AgIn2AlF6 (space group Fm-3m) by AM05 -> highest Gamma-point phonon wavenumber of the calculated cell 543.6 cm-1